LAK on r2SCAN geometries gives a Zn atom (bonded to 4 O at 1.91 to 2.06 Å) in amorphous ternary oxide containing indium and zinc in a mole ratio of 1 to 3 (quenched sample no. 3, free of defects) (remark: such values missed their lab check; a learned potential made the glass) a quadrupole coupling C_Q of ⁶⁷Zn of 19.0 MHz.
HSE06 on r2SCAN geometries gives a Zn atom (bonded to 5 O at 2.01 to 2.17 Å) in amorphous In-Ga-Zn-O (In:Ga:Zn = 5:1:6) (quenched sample no. 4, free of defects) (remark: such values missed their lab check; a learned potential made the glass) a quadrupole coupling C_Q of ⁶⁷Zn of 17.2 MHz.